## rhombohedral MgGeN2 in R3m, biaxial ε∥ = +1.5%, (0001) plane
GGA-PBEsol results
remark: doubtful
shortest distance from Ge to its first shell of neighbours: 1.764 Å
longest distance from Ge to its first shell of neighbours: 1.764 Å